First-principles data

We ran r2SCAN on Ba$_3$Ta$_4$O$_{12}$ (Im-3m) and found that its work of adhesion W$_{ad}$ on Cu(001) (r2SCAN) is 1.24 J/m^2 and its W$_{ad}$/W$_{coh}$ with Cu(001) (r2SCAN) is 0.35.
When Y$_4$HfN$_5$ (C2/m) (partner: Cu(001)) is calculated with r2SCAN, the work of adhesion W$_{ad}$ on Cu(001) (r2SCAN) is 1.37 J/m^2, the W$_{ad}$/W$_{coh}$ with Cu(001) (r2SCAN) is 0.39 and the specific interfacial energy in contact with copper (001) using the r2SCAN functional is 1.59 J/m^2.
When Ti$_6$InSb (Pm-3) is calculated with r2SCAN, the work of adhesion W$_{ad}$ on Cu(001) (r2SCAN) is 2.57 J/m^2.
When Y5Si3 (P63/mcm) is calculated with r2SCAN, the work of adhesion W$_{ad}$ on Cu(001) (r2SCAN) is 2.17 J/m^2.